Calculated properties

Crystal & System & Functional & Remark & log10 of the site-normalised net rate (s⁻¹) at 150 °C, parallel reactions not considered & log10 of the site-normalised net rate (s⁻¹) at 250 °C, parallel reactions not considered & log10 of the site-normalised net rate (s⁻¹) at 350 °C, parallel reactions not considered \\
\hline
pristine W(110) & reaction HfCl4 → HfCl3* + Cl* at a full inhibitor layer of tris(dimethylamino)(methyl)silane (bound by SiMe(NMe2)3 → SiC5H15N2* + C2H6N*; 1.3 per nm²), 1.48 nm² cell, gas at 10 Pa & transition-state theory on r2SCAN+rVV10 & not checked against measurements; a higher saddle may lie on the way; a product has no bond to the surface, and might desorb; from a constrained structure, not a true saddle; other bonds change too; the inhibitors move aside, over an unknown barrier; the top may be a constrained point on the way into the layer; with estimated vibrations & -3.7 & -3.3 & -3.4 \\
amorphous HfO2 with 6.7 OH per nm² & reaction O-H* + Ru(tmm)(CO)3 → O-Ru(CO)3(tmm·H)* (Ru(tmm)(CO)3 = tricarbonyl(trimethylenemethane)ruthenium) at a full inhibitor layer of aniline (bound by aniline + OH* → C6H6N* + H2O; 4.2 per nm²), 1.19 nm² cell, gas at 10 Pa & transition-state theory on r2SCAN+rVV10 & not checked against measurements; from a constrained structure, not a true saddle; one patch of a glass that a learned potential made; the final products' energy is unknown; with estimated vibrations & -50.9 & -41.5 & -35.1 \\